Simulation summary

The reaction Ir(acac)3 → C15H20IrO6* + H* (by C-H scission; Ir(acac)3 = tris(acetylacetonato)iridium) on bare Ru(0001) (1.57 nm² cell) was studied in optB88-vdW//r2SCAN+rVV10 (remark: r2SCAN+rVV10 missed its lab check on barriers; crowded by its periodic images; the adsorbed molecule has a nearly broken bond), where its activation energy Ea referenced to the adsorbed state equals 1.04 eV.
The reaction MoCl5 → MoCl4* + Cl* at a full inhibitor layer of butylsilane (bound by SiH3(nBu) → SiC4H11* + ½ H2; 4.7 per nm²) on bare W(110) (1.48 nm² cell) was studied in optB88-vdW//r2SCAN+rVV10 (remark: not checked against measurements; other bonds change too; the inhibitors move aside, over an unknown barrier; the top is only an upper limit; the top may be a constrained point on the way into the layer), where its transition-state energy difference between the inhibited and uninhibited surfaces (inhibited − uninhibited, each at its best site) equals 5.66 eV.
Within transition-state theory on optB88-vdW//r2SCAN+rVV10, the reaction [C2H3O2]* + Ru(PhEt)(Et-chd) → [C2H3O2]Ru(PhEt)* + Et-chd (Ru(PhEt)(Et-chd) = (1-ethyl-1,4-cyclohexadiene)(ethylbenzene)ruthenium) at a full inhibitor layer of acetic acid (bound by AcOH → C2H3O2* + ½ H2; 6.7 per nm²), less one molecule per cell, on clean Cu(111) (1.48 nm² cell, gas at 10 Pa) (remark: not checked against measurements; from a constrained structure, not a true saddle; the products lie above the transition state; with estimated vibrations) is found to have a log10 of the net turnover frequency in s⁻¹ at 150 °C, neglecting competing reactions of -13.1, a log10 of the net turnover frequency in s⁻¹ at 250 °C, neglecting competing reactions of -9.7 and a log10 of the net turnover frequency in s⁻¹ at 350 °C, neglecting competing reactions of -7.5.
Within transition-state theory on ωB97M-V//r2SCAN+rVV10, the reaction Ru(PhEt)(Et-chd) → Ru(PhEt)* + Et-chd (Ru(PhEt)(Et-chd) = (1-ethyl-1,4-cyclohexadiene)(ethylbenzene)ruthenium) at a full inhibitor layer of bis(dimethylamino)dimethylsilane (bound by SiMe2(NMe2)2 + H* → SiC4H12N* + C2H7N; 0.7 per nm²) on model SiOCH: methylated a-SiO2, 2.8 Si-CH3 nm⁻², 1.4 OH nm⁻² (1.45 nm² cell, gas at 10 Pa) (remark: not checked against measurements; a spectator ligand has slipped on or left its metal; no saddle was found; one patch of a glass that a learned potential made; the products lie above the transition state; the slab may have a lower form; with estimated vibrations) is found to have a log10 of the net turnover frequency in s⁻¹ at 150 °C, neglecting competing reactions of -32.3, a log10 of the net turnover frequency in s⁻¹ at 250 °C, neglecting competing reactions of -25.3 and a log10 of the net turnover frequency in s⁻¹ at 350 °C, neglecting competing reactions of -20.6.
Within transition-state theory on rev-vdW-DF2//r2SCAN+rVV10, the reaction Cl* + HfCp(NMe2)3 → NMe2* + Hf(C5H5)Cl(NMe2)2 (HfCp(NMe2)3 = (cyclopentadienyl)tris(dimethylamido)hafnium) on chlorinated m-HfO2(-111) (2.3 terminal Cl/nm², 6.9 bridging Cl/nm²) (1.31 nm² cell, gas at 10 Pa) (remark: not checked against measurements; includes the strain of a crowded layer) is found to have an Ea,des of the gaseous product at 250 °C (Arrhenius) of 0.54 eV and a log10 k_des (k_des in s⁻¹) for the gaseous product at 250 °C of 12.8.
Within transition-state theory on optB88-vdW//r2SCAN+rVV10, the reaction [C2H5S]* + Ru(EtCp)2 → EtCp* + [C2H5S]Ru(EtCp) (Ru(EtCp)2 = bis(ethylcyclopentadienyl)ruthenium) at a full inhibitor layer of diethyl disulfide (bound by Et2S2 → 2 C2H5S*; 2.8 per nm²) on clean TiN(100) surface (1.78 nm² cell, gas at 10 Pa) (remark: not checked against measurements; from a constrained structure, not a true saddle; its electronic state is in doubt; with estimated vibrations) is found to have a log10[k(250 °C)/s⁻¹] for the adsorbed precursor state reacting of -36.0.